Cd2GeSiP4 (I-4), Ge on Si's site, in the growth that favours it most; r2SCAN with HSE06 band edges; defect formation energy E^f for a mid-gap Fermi level 0.04 eV